the gas-phase reaction SeH(tBu) → Se + isobutane; r2SCAN-D4//PBE0-D3(BJ) (remark: not checked against measurements); reaction enthalpy at 298 K 169.9 kJ/mol
the gas-phase reaction V(NMe2)4 + HF → VF(NMe2)3 + HNMe2; ωB97M-V//PBE0-D3(BJ) (remark: not checked against measurements); reaction enthalpy at 298 K -79.3 kJ/mol; Gibbs energy of reaction at 298 K and 1 bar -94 kJ/mol; Gibbs energy of reaction at 500 K and 1 bar -104 kJ/mol; Gibbs energy of reaction at 700 K and 1 bar -114 kJ/mol
gas-phase reaction TaCl4(NHEt) → TaHCl4 + HN=CHMe; ωB97M(2)//PBE0-D3(BJ) (remark: not checked against measurements); reaction enthalpy at 298 K 208.5 kJ/mol
gas-phase reaction SiCl3OCH(CH2N(CH3)2)(CH3) → CH3CHCHN(CH3)CH3 + SiCl3OH; PBE0-D3(BJ) (remark: not checked against measurements); reaction enthalpy at 298 K 51.3 kJ/mol; reaction entropy at 298 K and 1 bar 210 J/(mol K)
silyl-transfer reaction ZrCl<sub>4</sub> + SiH<sub>2</sub>Cl<sub>2</sub> → Zr(SiHCl<sub>2</sub>)Cl<sub>3</sub> + HCl in the gas phase; r2SCAN-D4//ωB97X-D3(BJ) (remark: not checked against measurements); reaction enthalpy at 298 K 193.0 kJ/mol
gas-phase reaction CHF3 → CF3 + H; CCSD(T)//PBE0-D3(BJ) (remark: not checked against measurements); reaction enthalpy at 298 K 446.9 kJ/mol
gas-phase reaction SiMe3(NEt2) → SiMe3(NHEt) + C2H4; CCSD(T)//PBE0-D3(BJ) (remark: not checked against measurements); reaction enthalpy at 298 K 69.8 kJ/mol
gas-phase reaction InCp + H2O → In(OH) + CpH; r2SCAN-D4//PBE0-D3(BJ) (remark: not checked against measurements); reaction enthalpy at 298 K 70.0 kJ/mol
gas-phase ligand exchange Pt(MeCp)(CH3)3 + AlCl3 → Pt(MeCp)(CH3)2Cl + Al(CH3)Cl2; r2SCAN-D4//ωB97X-D3(BJ) (remark: not checked against measurements); reaction enthalpy at 298 K 62.2 kJ/mol
gas-phase reaction HfCl3(NEtMe) → HfCl3(NHMe) + C2H4; CCSD(T)//PBE0-D3(BJ) (remark: not checked against measurements); reaction enthalpy at 298 K 85.0 kJ/mol
gas-phase reaction WO2F → WOF + O; r2SCAN-D4//PBE0-D3(BJ) (remark: not checked against measurements); reaction enthalpy at 298 K 704.0 kJ/mol
gas-phase reaction Cu(dmap)2 + HF → CuF(dmap) + Hdmap, dmap: 1-dimethylamino-2-propoxo; r2SCAN-D4//PBE0-D3(BJ) (remark: not checked against measurements); reaction enthalpy at 298 K 50.5 kJ/mol